1. VB2O4F (P32): PBE+U ΔHf -2.7 eV atom⁻¹
2. Ti3TaCo8 (R3m): SevenNet-l3i5 (machine-learned potential) c44 59.71 GPa, Poisson's ratio νH in the Hill approximation 0.342, vL (polycrystal) 5.574 km s⁻¹, vt (polycrystal) 2.732 km s⁻¹, Debye temperature (elastic) 395.4 K
3. TiSi (Cmmm), under uniaxial strain of +2% in the [001] direction: GGA-PBEsol maximum first-shell Ti–neighbour separation r_max 2.821 Å, average strain perpendicular to the loading direction -0.704 %
4. GeHf3O8 (C2): GGA-PBE Debye temperature (elastic) 231.0 K